{"compound": "Ni2Sc2O7", "space_group": "Fd-3m", "system": "holes", "method": "r2SCAN+U + spin-orbit coupling", "remark": "The undoped crystal's own electrons and holes change the coefficient by 10 μV/K or more up to 10¹⁹ per cm³ at 900 K, and the second set's often at heavier doping and lower temperature too. Those values hang on the gap, and on giving electrons and holes the same relaxation time. HSE06 gives these bands a gap of 1.99 eV", "peak relaxation-time-normalized power factor at 300 K [×10¹⁰ W/(m K² s)]": 24, "peak relaxation-time-normalized power factor at 600 K [×10¹⁰ W/(m K² s)]": 42, "peak relaxation-time-normalized power factor at 900 K [×10¹⁰ W/(m K² s)]": 44}
{"compound": "Pb2CrF7", "space_group": "P2_1/c", "method": "r2SCAN+U", "vibrational free energy F_vib at T = 50 K [meV per atom]": 43, "vibrational free energy F_vib at T = 100 K [meV per atom]": 39, "vibrational free energy F_vib at T = 200 K [meV per atom]": 21, "vibrational free energy F_vib at T = 298 K [meV per atom]": -6, "vibrational free energy F_vib at T = 600 K [meV per atom]": -129, "vibrational free energy F_vib at T = 1000 K [meV per atom]": -349}